Calculated properties

Within r2SCAN meta-GGA, CsKCrI4 [No. 118] is found to have a crystallographic density D_x of 3.51 g/cm³, an energy above the convex hull of competing phases of 73 meV/atom and an E_coh of 2.64 eV atom⁻¹. Sc2AgAl3 [No. 194] was studied in r2SCAN meta-GGA, where its crystallographic density D_x equals 4.27 g/cm³, its E_coh equals 4.09 eV atom⁻¹ and its DOS(E_F) equals 0.68 per eV per atom. Within DFT (PBE), CaAlB3 [No. 62] is found to have a crystallographic density D_x of 2.58 g/cm³, an energy above the convex hull of competing phases of 215 meV/atom, an E_coh of 4.99 eV atom⁻¹ and a DOS(E_F) of 0.04 per eV per atom. Ba2CaMoO6 [No. 87] was studied in DFT (PBEsol), where its crystallographic density D_x equals 5.82 g/cm³.